Computed values

## NbRhNi4 (space group F-43m), neutral niobium vacancy (V_Nb), 24-atom supercell
r²SCAN results
average outward relaxation of the first-neighbor shell around the defect: 0.006 angstrom
maximum host-atom displacement: 0.028 angstrom

## Ba4PtPdBr2 (space group P2/m), neutral antisite palladium on the bromine sublattice (Pd_Br) (site 2 of 2), 32-atom supercell
r²SCAN results
average outward relaxation of the first-neighbor shell around the defect: -0.189 angstrom
maximum host-atom displacement: 0.220 angstrom